Crystal, Space group, System, Method, Remark, Result
BaSn3S4, Cmmm, -, DFT-PBEsol, without LO-TO splitting, ω_max(Γ) 255 cm^-1
TiW4Si3C8, "P3m1, #156", -, DFT (r2SCAN), -, calculated band-gap energy 0.0 eV
Fe2Co5Ni, I4/mmm, -3% uniaxial strain along [001], DFT (LDA), -, total magnetic moment per atom 1.5 μ_B/atom
ScRu2BP, "Cmcm, #63", fixed YRu2BP cell, DFT-PBEsol, -, "near-Fermi-level density of states (DOS, window half-width ≈ 0.2 eV) 0.521 states/eV per atom; VRH shear modulus G 55.83 GPa; aggregate Young's modulus Y (VRH) 150.4 GPa; Poisson's ratio ν_H in the Hill approximation 0.347; isotropic aggregate V_P 6.040 km/s; isotropic aggregate V_S 2.924 km/s"